DFT results

tetragonal LiRuSn₄ intermetallic (space group I4/mcm, #140), 99Ru Mössbauer effect by DFT (r2SCAN) → isomer shift against Ru metal (Ru) -0.60 mm/s, quadrupole coupling (Ru) 0.14 mm/s, field gradient Vzz (Ru) 1.81 ×10²¹ V/m², field gradient's asymmetry (Ru) 0.00
orthorhombic Sc₆RuRh₅ intermetallic (space group Cmmm, #65), 99Ru Mössbauer effect by DFT (r2SCAN) → isomer shift against Ru metal (Ru) -0.15 mm/s, quadrupole coupling (Ru) -0.07 mm/s, field gradient Vzz (Ru) -0.87 ×10²¹ V/m², field gradient's asymmetry (Ru) 0.56
Ti2RuRh (space group Fm-3m), 99Ru Mössbauer spectrum by DFT (r2SCAN) → isomer shift against Ru metal (Ru) 0.03 mm/s, quadrupole coupling (Ru) 0.00 mm/s
La8RuGe2 (space group C2/m), 99Ru Mössbauer spectrum by DFT (r2SCAN) → isomer shift against Ru metal (Ru) 0.28 mm/s, quadrupole coupling (Ru) -0.49 mm/s, field gradient Vzz (Ru) -6.35 ×10²¹ V/m², field gradient's asymmetry (Ru) 0.22
CaFeRuAs2 (space group I-4m2), 99Ru Mössbauer spectrum by DFT (r2SCAN) → isomer shift against Ru metal (Ru) -0.49 mm/s, quadrupole coupling (Ru) 0.26 mm/s, field gradient Vzz (Ru) 3.31 ×10²¹ V/m², field gradient's asymmetry (Ru) 0.11
Cu2RuO5 (space group P4mm), 99Ru Mössbauer spectrum by r²SCAN+rVV10 → isomer shift against Ru metal (Ru) 0.36 mm/s, quadrupole coupling (Ru) 2.95 mm/s, field gradient Vzz (Ru) 38.0 ×10²¹ V/m², field gradient's asymmetry (Ru) 0.00
orthorhombic CrRu₂Ir₅ intermetallic (space group Fmm2, #42), 99Ru Mössbauer effect by DFT (r2SCAN) → isomer shift against Ru metal (Ru) -0.13 mm/s, quadrupole coupling (Ru) -0.07 mm/s, field gradient Vzz (Ru) -0.88 ×10²¹ V/m², field gradient's asymmetry (Ru) 0.03
tetragonal yttrium ruthenium antimonide YRuSb₂ (space group P4/nmm, #129), 99Ru Mössbauer effect by DFT (r2SCAN) → isomer shift against Ru metal (Ru) -0.58 mm/s, quadrupole coupling (Ru) 0.00 mm/s
tetragonal Hf₃Co₂Ru intermetallic (space group P4/mmm, #123), 99Ru Mössbauer effect by DFT (r2SCAN) → isomer shift against Ru metal (Ru) -0.03 mm/s, quadrupole coupling (Ru) 0.01 mm/s, field gradient Vzz (Ru) 0.193 ×10²¹ V/m², field gradient's asymmetry (Ru) 0.00
monoclinic RuK₂Br₄Cl₂ (space group C2/m, #12), 99Ru Mössbauer effect by r²SCAN+rVV10 → isomer shift against Ru metal (Ru) -0.43 mm/s, quadrupole coupling (Ru) 1.33 mm/s, field gradient Vzz (Ru) 17.1 ×10²¹ V/m², field gradient's asymmetry (Ru) 0.02
Ce6Ru2Pb (space group C2/m), 99Ru Mössbauer spectrum by DFT (r2SCAN) → isomer shift against Ru metal (Ru) -0.06 mm/s, quadrupole coupling (Ru) 1.52 mm/s, field gradient Vzz (Ru) 19.7 ×10²¹ V/m²
tetragonal CoRuAl₂ intermetallic (space group P4/mmm, #123), 99Ru Mössbauer effect by DFT (r2SCAN) → isomer shift against Ru metal (Ru) -0.36 mm/s, quadrupole coupling (Ru) -0.08 mm/s, field gradient Vzz (Ru) -1.09 ×10²¹ V/m², field gradient's asymmetry (Ru) 0.93
tetragonal W₃RuIr₂ intermetallic (space group P4/mmm, #123), 99Ru Mössbauer effect by DFT (r2SCAN) → isomer shift against Ru metal (Ru) 0.05 mm/s, quadrupole coupling (Ru) -0.02 mm/s, field gradient Vzz (Ru) -0.20 ×10²¹ V/m², field gradient's asymmetry (Ru) 0.00
orthorhombic TiNbRu intermetallic (space group Cmcm, #63), 99Ru Mössbauer effect by DFT (r2SCAN) → isomer shift against Ru metal (Ru) 0.03 mm/s, quadrupole coupling (Ru) 0.22 mm/s, field gradient Vzz (Ru) 2.84 ×10²¹ V/m², field gradient's asymmetry (Ru) 0.59
Y3Ru2Si4 (space group C2/m), 99Ru Mössbauer spectrum by DFT (r2SCAN) → isomer shift against Ru metal (Ru) -0.25 mm/s, quadrupole coupling (Ru) 0.37 mm/s, field gradient Vzz (Ru) 4.83 ×10²¹ V/m², field gradient's asymmetry (Ru) 0.49
hexagonal Nb₂RuAl₃ intermetallic (space group P6₃/mmc, #194), 99Ru Mössbauer effect by DFT (r2SCAN) → isomer shift against Ru metal (Ru) -0.12 mm/s, quadrupole coupling (Ru) 0.05 mm/s, field gradient Vzz (Ru) 0.64 ×10²¹ V/m², field gradient's asymmetry (Ru) 0.00
ScTaFeRu (space group F-43m), 99Ru Mössbauer spectrum by DFT (r2SCAN) → isomer shift against Ru metal (Ru) 0.12 mm/s, quadrupole coupling (Ru) -0.02 mm/s
orthorhombic Zr₄Co₃Ru intermetallic (space group Pmmm, #47), 99Ru Mössbauer effect by DFT (r2SCAN) → isomer shift against Ru metal (Ru) 0.11 mm/s, quadrupole coupling (Ru) -0.12 mm/s, field gradient Vzz (Ru) -1.50 ×10²¹ V/m², field gradient's asymmetry (Ru) 0.43
cubic NbRuRhGa intermetallic (space group F4̄3m, #216), 99Ru Mössbauer effect by DFT (r2SCAN) → isomer shift against Ru metal (Ru) -0.34 mm/s, quadrupole coupling (Ru) 0.00 mm/s
triclinic RuBr₂F₆ (space group P1̄, #2), 99Ru Mössbauer effect by r²SCAN+rVV10 → isomer shift against Ru metal (Ru) 0.08 mm/s, quadrupole coupling (Ru) -0.15 mm/s, field gradient Vzz (Ru) -2.00 ×10²¹ V/m², field gradient's asymmetry (Ru) 0.35
tetragonal lithium ruthenium arsenide LiRuAs (space group P4/nmm, #129), 99Ru Mössbauer effect by DFT (r2SCAN) → isomer shift against Ru metal (Ru) -0.48 mm/s, quadrupole coupling (Ru) 0.37 mm/s, field gradient Vzz (Ru) 4.73 ×10²¹ V/m², field gradient's asymmetry (Ru) 0.00
orthorhombic Hf₃Mn₂Ru intermetallic (space group Cmmm, #65), 99Ru Mössbauer effect by DFT (r2SCAN) → isomer shift against Ru metal (Ru) -0.06 mm/s, quadrupole coupling (Ru) -0.10 mm/s, field gradient Vzz (Ru) -1.25 ×10²¹ V/m², field gradient's asymmetry (Ru) 0.34
monoclinic lithium platinum ruthenium oxide Li₄PtRuO₆ (space group C2, #5), 99Ru Mössbauer effect by DFT (r2SCAN) → isomer shift against Ru metal (Ru) -0.26 mm/s, quadrupole coupling (Ru) 1.64 mm/s, field gradient Vzz (Ru) 21.2 ×10²¹ V/m², field gradient's asymmetry (Ru) 0.17
orthorhombic NiRuZnGa intermetallic (space group Pmmm, #47), 99Ru Mössbauer effect by DFT (r2SCAN) → isomer shift against Ru metal (Ru) -0.56 mm/s, quadrupole coupling (Ru) 0.16 mm/s, field gradient Vzz (Ru) 2.01 ×10²¹ V/m², field gradient's asymmetry (Ru) 0.02